Calculated properties

| crystal | symmetry | system | method | remark | result | experimental value |
|---|---|---|---|---|---|---|
| Ga3InTeSe3 | P3m1 | - | PBE+D3(BJ) | without LO-TO splitting | highest zone-center phonon frequency 296 cm⁻¹ | - |
| Y2O3 | R-3c | -1.5% biaxial strain in the (0001) plane | HSE06@PBE | - | computed band gap 6.29 eV | unstrained Y2O3 (Ia-3): band gap = 5.6 eV (approximate) |
| RhRu | C2 | under an applied pressure of 12 GPa | r2SCAN | - | volume 13.2 Å³ per atom | - |
| stannic oxide | - | two-dimensional structure, +2% in-plane uniaxial strain perpendicular to the shortest lattice vector | HSE06 | - | computed band gap 4.31 eV | - |
| As4AlGaN3P3 | P3m1 | - | PET-OMat-S (machine-learned potential) | doubtful: it relaxed to a cell whose proportions differ from the given one's by over 8% | volume 20.8 Å³ per atom | - |
| ZnFeTe2 | P-4m2 | - | PBEsol | - | largest spin moment on one atom 2.807 μB | - |
| beta-Hg3K2Ge2S8 | - | under uniaxial strain of -1.5% in the [100] direction | PBEsol | - | energy relative to the unstrained cell 0.308 meV/atom; uniaxial stress, positive in tension -0.235 GPa | - |
| ordered Hf0.5Zr0.5O2 | I41/a | under biaxial strain of +4.5% in the (001) plane, other dimensions fixed | PBE | - | energy relative to the unstrained cell 73.21 meV/atom; mean in-plane stress, positive in tension 20.33 GPa | - |
| SnSi2C3 | P63mc | - | PET-OMat-S (machine-learned potential) | - | lowest optical phonon at the zone centre (negative if imaginary) 72.36 cm⁻¹ | - |
| Hf2CN | Pmmn | -0.8% (100) biaxial strain | PET-MAD-S 1.6 (machine-learned potential) | - | volume 12.0 Å³ per atom | - |
| AuMgF3 | Pm-3m | - | WC | - | formation energy -2.19 eV per atom | - |
| Sc2AlN3 | C2/m | C2/m configuration, 44% heteroatomic pairs | PBE | - | volume 10.5 Å³ per atom | - |
| GeSi2N4 | P21/m | +2% biaxial strain in the (001) plane | PBEsol | - | hole mass (harmonic mean over directions) 1.060 m_e | - |
| Ir3LaGeSi | P-6m2 | - | PBE | - | computed band gap 0.00 eV | - |
| AlB3N3P | Pmm2 | - | r2SCAN+D3(BJ) | - | lattice constant a 2.789 Å; lattice constant b 6.544 Å; lattice constant c 5.007 Å; density 2.406 g/cm³; mean distance to the nearest neighbour 1.541 Å | - |
| ordered Zr0.5Ti0.5O2 | I-4m2 | - | PBE | - | volume 13.2 Å³ per atom | - |